Calculated properties

## tetragonal NaBaTaReO6 (No. 131), (001) surface
r²SCAN results
remark: may be polar
surface formation energy: 1.3 J m-2

## orthorhombic NaTlBr4 (No. 19), (021) surface
r2SCAN+rVV10 results
surface formation energy: 0.2 J m-2

## tetragonal NaBaPoBr (No. 129), (101) surface
r²SCAN results
remark: perhaps lowered by a distortion
surface formation energy: 0.2 J m-2

## trigonal TiNiGe (No. 156), (01-11) surface, spin-unpolarized
r²SCAN results
surface formation energy: 2.3 J m-2

## orthorhombic Sc12Ni5In (No. 71), (100) surface, spin-unpolarized
r²SCAN results
surface formation energy: 1.3 J m-2

## tetragonal Tl2RaGeTe4 (No. 114), (100) surface
r²SCAN results
surface formation energy: 0.2 J m-2

## rhombohedral TiMo4Mn3 (No. 166), (31-42) surface
r²SCAN results
surface formation energy: 2.5 J m-2

## Na2Sn3S4 (R-3m), (11-20) surface
r2SCAN+rVV10 results
remark: perhaps lowered by a distortion
surface formation energy: 0.2 J m-2

## monoclinic La2TiVO6 (No. 12), (31-1) surface
r²SCAN results
surface formation energy: 1.3 J m-2

## orthorhombic Hf3PtC2 (No. 63), (001) surface
r²SCAN results
surface formation energy: 1.9 J m-2

## trigonal Hg3Cd4Te6I2 (No. 156), (10-10) surface
r²SCAN results
remark: may be polar
surface formation energy: 0.2 J m-2

## orthorhombic YAlB4 (No. 65), (221) surface
r²SCAN results
surface formation energy: 2.0 J m-2

## LaCoB4 (Pbam), (101) surface
r²SCAN results
surface formation energy: 1.7 J m-2

## zinc silicate-III (No. 62), (210) surface
r²SCAN results
surface formation energy: 0.8 J m-2

## rhombohedral Y3Ni2Al3O12 (No. 148), (11-20) surface
r²SCAN results
surface formation energy: 1.6 J m-2

## Nd2NiPtO6 (P21/c), (011) surface
r²SCAN results
surface formation energy: 1.5 J m-2

## La4BiO4I (Cmmm), (311) surface
r²SCAN results
surface formation energy: 0.6 J m-2

## Be7BO7N (P3m1), (10-11) surface
r²SCAN results
surface formation energy: 1.9 J m-2

## zinc-blende manganese mononitride, (331) surface, spin-unpolarized
GGA-PBEsol results
surface formation energy: 1.7 J m-2

## VSiO3 (R-3), (10-11) surface
r²SCAN results
surface formation energy: 1.9 J m-2

## BeAs2O6 (C2), (201) surface
r2SCAN+rVV10 results
surface formation energy: 0.9 J m-2

## monoclinic VCrMn4Co6B6 (No. 6), (110) surface
r²SCAN results
surface formation energy: 3.2 J m-2

## Nb2Fe (I4/mmm), (116) surface
GGA-PBEsol results
surface formation energy: 2.6 J m-2

## ε-indium monoselenide, (10-13) surface
r2SCAN+rVV10 results
surface formation energy: 0.6 J m-2

## monoclinic Si2B11P (No. 8), (100) surface
r²SCAN results
remark: may be polar
surface formation energy: 2.9 J m-2

## B20 CoSi (P213), (201) surface, no spin
r²SCAN results
surface formation energy: 2.3 J m-2

## rhombohedral V12Cu3Ga4AlN4 (No. 146), (10-10) surface
GGA-PBEsol results
surface formation energy: 2.7 J m-2

## monoclinic TlCaCd4O(OH)6F5 (No. 6), (10-1) surface
r2SCAN+rVV10 results
surface formation energy: 0.7 J m-2

## hexagonal NaZnP (No. 194), (0001) surface
r²SCAN results
remark: may be polar
surface formation energy: 0.9 J m-2

## monoclinic antimony pentoxide (No. 15), (11-1) surface
r²SCAN results
surface formation energy: 1.3 J m-2

## monoclinic silver selenite (No. 14), (100) surface
r²SCAN results
surface formation energy: 0.3 J m-2

## triclinic Ag2RuCO2F6 (No. 2), (001) surface
r²SCAN results
surface formation energy: 0.1 J m-2